Calculated properties

- SiO$_2$(101) (α-cristobalite, 4.9 single silanols/nm²), band of the C-H stretch of CH2 bonded to C and N (the lower in wavenumber of 2 such; one mode per cell) at the reacting site after the step O-H* + Hf(NEtMe)4 → O-Hf(NEtMe)3* + HNEtMe, supercell cross-section 1.6 nm²: rev-vdW-DF2 (remark: the product may have lower forms) average interatomic distance in the bonds that stretch 1.114 Å
- amorphous InGaZnO4 of low density (4.75 g/cm³), Zn atom (bonded to 4 O; 3.54 Å from the defect) at interstitial H (charge +1; as a hydroxyl; nearest metals Ga at 2.4 Å, In at 2.7 Å, Ga at 3.3 Å, Zn at 3.5 Å and Ga at 3.7 Å): DFT (r2SCAN) (remark: such values missed their lab check; a learned potential made the glass) ⁶⁷Zn quadrupolar coupling constant C_Q 30.4 MHz, electric field gradient asymmetry parameter 0.33